DFT results

## GeSi3 (#11), substitutional P on the Ge site (PGe) (next to 3 Ge and 1 Si), doped with 12.5% phosphorus
GFN1-xTB (tight binding) results
calculated gap between filled and empty levels: 0.000 eV

## Al6As2PSb3 (#157), neutral As vacancy (VAs), cell size N_atoms = 36
hybrid DFT (HSE06) results
remark: doubtful: the step to a band edge, which was taken from another method's bands, may not hold here
calculated gap between filled and empty levels: 0.000 eV

## Bi4S3Te3 (#8), neutral Bi antisite on the S site (BiS) (site 3 of 3), cell size N_atoms = 30
PBE+D3(BJ) results
calculated gap between filled and empty levels: 0.000 eV

## Sn3SSe2 (#164)
rev-vdW-DF2 results
calculated gap between filled and empty levels: 0.072 eV

## WMoS2Se2 (P-6m2), Sc substituting for W, 1 in 4
GFN1-xTB (tight binding) results
calculated gap between filled and empty levels: 0.000 eV

## Mo2STe3 (#156), neutral S vacancy (VS), cell size N_atoms = 24
DFT (LDA) results
calculated gap between filled and empty levels: 0.000 eV

## Ge3Si11 (#8), neutral Ge vacancy (VGe) (site 1 of 3), cell size N_atoms = 56
PW91 results
calculated gap between filled and empty levels: 0.000 eV

## SnGeSe2 (Pmc21), neutral Ge interstitial, 32-atom cell
SCAN results
calculated gap between filled and empty levels: 0.129 eV

## W2SSe3 (P3m1), Bi substituting for W (next to 6 Se), 12.5% Bi
PBE+D3(BJ) results
calculated gap between filled and empty levels: 0.000 eV

## In2Ga2PAs3 (#160), substitutional Sn on the As site (SnAs) (site 1 of 3), on 1 of 12 sublattice sites
DFT (PBE) results
remark: doubtful: the moment doesn't fit the electron count, so bands are partly filled on this k-mesh
calculated gap between filled and empty levels: 0.000 eV

## MoSSe (#187), neutral Mo vacancy (VMo) (next to 6 S), cell size N_atoms = 24
HSEsol results
remark: doubtful: the moment doesn't fit the electron count, so bands are partly filled on this k-mesh
calculated gap between filled and empty levels: 0.000 eV
net spin moment of the cell: 1.5 μB
largest spin moment on one atom: 0.181 μB

## HfNiSi (#119), neutral Si vacancy (VSi), -0.75% biaxial strain in the (001) plane of the ordered structure, 24-atom supercell
PBE+rVV10L results
calculated gap between filled and empty levels: 0.000 eV

## tin carbide (#186), neutral Sn vacancy (VSn) (site 1 of 2), cell size N_atoms = 32
DFT (r2SCAN) results
calculated gap between filled and empty levels: 0.000 eV

## wolframite-type MnMoO4 (P2/c)
hybrid DFT (HSE06) results
calculated gap between filled and empty levels: 1.594 eV
largest spin moment on one atom: 4.403 μB

## YSc2N3 (#10)
DFT (PBE) results
calculated gap between filled and empty levels: 0.025 eV

## In2PSb (#115), substitutional Sn on the In site (SnIn), doped with 25% tin
DFT (LDA) results
calculated gap between filled and empty levels: 0.000 eV